Calculated properties

crystal & symmetry & system & method & remark & result \\
\hline
strontium disulfide & I4/mcm & self-localized electron & r2SCAN meta-GGA & - & self-trapping energy 0.83 eV; level position below the CBM 2.07 eV; distortion energy E$_{dist}$ 1.24 eV; hopping barrier 0.61 eV \\
aragonite (calcium carbonate) & - & self-localized hole & r2SCAN meta-GGA & - & self-trapping energy 0.82 eV; energy level above the valence band maximum 2.12 eV; distortion energy E$_{dist}$ 1.30 eV; hopping barrier 0.17 eV \\
Ag2Cd3P10 & R3m & self-trapped electron & r2SCAN meta-GGA & no self-trapped carrier was found & self-trapping energy 0.00 eV \\
CaZr(SO$_4$)$_3$ & R3c & self-localized electron & r2SCAN meta-GGA & - & self-trapping energy 1.07 eV; level position below the CBM 2.26 eV; distortion energy E$_{dist}$ 1.19 eV \\
AgCuAl$_2$Te$_4$ & I-42m & self-localized electron & r2SCAN+rVV10 & no self-trapped carrier was found & self-trapping energy 0.00 eV \\
magnesium peroxide & Pa-3 & self-localized electron & r2SCAN meta-GGA & - & self-trapping energy 3.11 eV; level position below the CBM 4.82 eV; distortion energy E$_{dist}$ 1.71 eV \\
CaB$_2$C$_2$ & I4/mcm & self-localized hole & r2SCAN meta-GGA & no self-trapped carrier was found & self-trapping energy 0.00 eV \\
K$_4$ZnAs$_2$ & R-3m & self-localized hole & r2SCAN+rVV10 & no self-trapped carrier was found & self-trapping energy 0.00 eV \\
YIn$_3$S$_6$ & P2$_1$/m & self-localized electron & r2SCAN meta-GGA & no self-trapped carrier was found & self-trapping energy 0.00 eV \\
breyite (CaSiO3) & P-1 & self-trapped electron & r2SCAN meta-GGA & - & self-trapping energy 0.19 eV; level position below the CBM 3.38 eV; distortion energy E$_{dist}$ 3.19 eV \\
K$_3$B$_6$O$_{10}$Br & R3m & self-localized hole & r2SCAN meta-GGA & - & self-trapping energy 0.72 eV; energy level above the valence band maximum 1.53 eV; distortion energy E$_{dist}$ 0.81 eV \\
TaI2Cl3 & P-1 & self-trapped electron & r2SCAN+rVV10 & - & self-trapping energy 0.10 eV; level position below the CBM 0.24 eV; distortion energy E$_{dist}$ 0.14 eV \\
orthorhombic dicalcium silicide & - & self-localized hole & r2SCAN meta-GGA & no self-trapped carrier was found & self-trapping energy 0.00 eV \\
MgCdO$_2$ & Cm & self-localized hole & r2SCAN meta-GGA & - & self-trapping energy 0.16 eV; energy level above the valence band maximum 0.84 eV; distortion energy E$_{dist}$ 0.68 eV \\
powellite (calcium molybdate) & - & self-localized electron & r2SCAN meta-GGA & - & self-trapping energy 0.70 eV; level position below the CBM 1.69 eV; distortion energy E$_{dist}$ 0.99 eV; hopping barrier 0.29 eV \\
Cs(NH$_3$)NH$_2$ & Pnma & self-localized electron & r2SCAN meta-GGA & no self-trapped carrier was found & self-trapping energy 0.00 eV \\